{"compound": "Co21B6Sb2", "space_group": "Fm-3m, No. 225", "method": "DFT-PBE", "calculated band gap on the k-point mesh, which may exceed the true gap (0 if below 0.1 eV) [eV]": 0.00}
{"compound": "Cs2Rb2Mn2O5", "space_group": "C2/c", "method": "PBE+U", "calculated band gap on the k-point mesh, which may exceed the true gap (0 if below 0.1 eV) [eV]": 0.16}
{"compound": "AuCoF3", "space_group": "R-3c", "method": "PBE+U", "calculated band gap on the k-point mesh, which may exceed the true gap (0 if below 0.1 eV) [eV]": 0.35}
{"compound": "MnFeAs2O7", "space_group": "C2, No. 5", "method": "DFT (r2SCAN)", "calculated band gap on the k-point mesh, which may exceed the true gap (0 if below 0.1 eV) [eV]": 0.00}
{"compound": "V3In9Si", "space_group": "P6_3/mmc, No. 194", "method": "DFT-PBE", "calculated band gap on the k-point mesh, which may exceed the true gap (0 if below 0.1 eV) [eV]": 0.00}
{"compound": "FeNbO2F2", "space_group": "Imma, No. 74", "method": "PBE+U", "calculated band gap on the k-point mesh, which may exceed the true gap (0 if below 0.1 eV) [eV]": 0.00}
{"compound": "La8Ni2Cr2O17", "space_group": "C2", "method": "DFT (r2SCAN)", "calculated band gap on the k-point mesh, which may exceed the true gap (0 if below 0.1 eV) [eV]": 2.13}
{"compound": "Ca3VRuO7", "space_group": "I4mm, No. 107", "method": "PBE+U", "calculated band gap on the k-point mesh, which may exceed the true gap (0 if below 0.1 eV) [eV]": 0.00}
{"compound": "Mn2Co3NiO6", "space_group": "C2/m, No. 12", "method": "DFT (r2SCAN)", "calculated band gap on the k-point mesh, which may exceed the true gap (0 if below 0.1 eV) [eV]": 0.00}
{"compound": "LiFe5O4F8", "space_group": "Cmmm, No. 65", "method": "DFT (r2SCAN)", "calculated band gap on the k-point mesh, which may exceed the true gap (0 if below 0.1 eV) [eV]": 1.09}
{"compound": "Fe2Au3C", "space_group": "P4_332, No. 212", "method": "DFT-PBE", "calculated band gap on the k-point mesh, which may exceed the true gap (0 if below 0.1 eV) [eV]": 0.00}
{"compound": "LaFeNi8Ge4", "space_group": "Fmm2, No. 42", "method": "DFT-PBE", "calculated band gap on the k-point mesh, which may exceed the true gap (0 if below 0.1 eV) [eV]": 0.00}
{"compound": "Na2MnNb2O7", "space_group": "Cmcm", "method": "DFT (r2SCAN)", "calculated band gap on the k-point mesh, which may exceed the true gap (0 if below 0.1 eV) [eV]": 1.74}
{"compound": "NdV4Mn3O12", "space_group": "C2/m, No. 12", "method": "DFT (r2SCAN)", "remark": "4f levels left out", "calculated band gap on the k-point mesh, which may exceed the true gap (0 if below 0.1 eV) [eV]": 0.00}
{"compound": "TlCoW2O8", "space_group": "P1, No. 1", "method": "DFT (r2SCAN)", "calculated band gap on the k-point mesh, which may exceed the true gap (0 if below 0.1 eV) [eV]": 0.73}
{"compound": "Ho4CoCd", "space_group": "F-43m, No. 216", "method": "DFT-PBE", "remark": "4f levels left out", "calculated band gap on the k-point mesh, which may exceed the true gap (0 if below 0.1 eV) [eV]": 0.00}
{"compound": "MgGdGe2", "space_group": "I4_1/amd, No. 141", "method": "PBE+U", "calculated band gap on the k-point mesh, which may exceed the true gap (0 if below 0.1 eV) [eV]": 0.00}
{"compound": "DyMn4P2", "space_group": "P42/mnm", "method": "DFT-PBE", "remark": "4f levels left out", "calculated band gap on the k-point mesh, which may exceed the true gap (0 if below 0.1 eV) [eV]": 0.00}
{"compound": "Hf10V3Ge", "space_group": "P6_3/mmc, No. 194", "method": "DFT-PBE", "calculated band gap on the k-point mesh, which may exceed the true gap (0 if below 0.1 eV) [eV]": 0.00}
{"compound": "CuCdFeF6", "space_group": "P-31c, No. 163", "method": "DFT (r2SCAN)", "calculated band gap on the k-point mesh, which may exceed the true gap (0 if below 0.1 eV) [eV]": 0.13}
{"compound": "ScCo8Ni3Ga4", "space_group": "R-3m", "method": "DFT-PBE", "calculated band gap on the k-point mesh, which may exceed the true gap (0 if below 0.1 eV) [eV]": 0.00}
{"compound": "K4V2O5", "space_group": "C2/c, No. 15", "method": "PBE+U", "calculated band gap on the k-point mesh, which may exceed the true gap (0 if below 0.1 eV) [eV]": 1.05}
{"compound": "NaV6O15F", "space_group": "Amm2, No. 38", "method": "PBE+U", "calculated band gap on the k-point mesh, which may exceed the true gap (0 if below 0.1 eV) [eV]": 0.46}
{"compound": "RbMnZrF7", "space_group": "Cmcm, No. 63", "method": "PBE+U", "calculated band gap on the k-point mesh, which may exceed the true gap (0 if below 0.1 eV) [eV]": 4.63}